formula & case & functional & remark & charge state with minimum formation energy at the Si0.5Ge0.5 VBM [e] & stable charge state at the CBM of Si0.5Ge0.5 [e] \\
\hline
a Si vacancy near the interface of SiO2 on relaxed Si0.5Ge0.5(001) & 1.8 Å into the Si0.5Ge0.5 from interface 2, at a site bonded to 1 Ge + 1 O + 2 Si & TASK & one site in one model; shallow levels aren't counted & 0.00 & -2 \\